Task: estimate the GGA-PBEsol result for HfPtCo2Ni2 (Imm2) (1 + 1 superlattice).
Answer: mean interatomic distance between cobalt and its 6 nearest neighbouring atoms 2.352 Å